Simulation summary

Crystal & Space group & System & Method & Remark & Result \\
\hline
cubic Cd3Nb & Pm-3m, cubic & - & PBEsol+DMFT & - & maximum long-time d-shell magnetic moment in the paramagnetic phase 0.263 μB; max. d-shell μ_inst 1.877 μB; quasiparticle mass enhancement 1.212 \\
Sc2SnSe4 & Fd-3m & - & DSH & - & calculated band gap 1.39 eV \\
Rb2PBr5 & I4mm & - & BLYP+D3(BJ) & - & mean atomic volume 34.4 A^3/atom \\
trigonal Al6P2AsSb3 & P3m1, trigonal & - & HISS & - & calculated band gap 1.26 eV \\
Fe2P-type Pt2Ge & P-62m & - & PBEsol & - & mean atomic volume 15.2 A^3/atom \\
Hf2TaSe3Te3 & P3m1 & -4.5% biaxial strain in the (0001) plane, other dimensions held & TM & - & calculated band gap 0.00 eV \\
rhombohedral W3Ti2 & R-3m, rhombohedral & +3% biaxial strain in the (0001) plane & HSE06 & - & density of states within about 0.2 eV of the Fermi energy 0.823 states/eV per atom; elastic strain energy 27.29 meV per atom; average in-plane stress (tensile positive) 8.689 GPa \\
Ti4InAl & P-6m2 & - & PBEsol & - & density of states within about 0.2 eV of the Fermi energy 1.173 states/eV per atom; G_VRH 59.34 GPa; modulus of elasticity (Hill average) 152.6 GPa; c11 205.4 GPa; c12 112.2 GPa; c13 51.87 GPa \\
hexagonal V2Ta3CN4 & P-6m2, hexagonal & - & HSE06 & doubtful: it includes the strain energy of another functional's geometry & E_form -1.04 eV atom⁻¹ \\
hexagonal ZnO & P63mc, hexagonal & +1% biaxial strain in the (11-20) plane & r2SCAN & - & elastic strain energy 1.449 meV per atom; average in-plane stress (tensile positive) 1.997 GPa \\
monoclinic Ta2Cr2C3 & C2/m, monoclinic & - & PBEsol & - & mean atomic volume 10.7 A^3/atom \\
tetragonal Al4CuRh & P4/mcc, tetragonal & - & HSE06 & - & calculated band gap 0.00 eV \\